At the HSE06 level, a missing Ga atom adjacent to N-site F in GaN (charge +1, spin 1, about Cs symmetry, nucleus: Ga with 4 N at 1.93 to 1.95 Å, 1.93 Å from the atom with the most spin, mean of 2 alike) (remark: the ground state is unsure; the isotropic part lacks core polarization) shows an isotropic hyperfine parameter a(⁶⁹Ga) of -50.8 MHz and an anisotropic part (A∥ − a_iso)/2 of the ⁶⁹Ga hyperfine interaction of 0.38 MHz.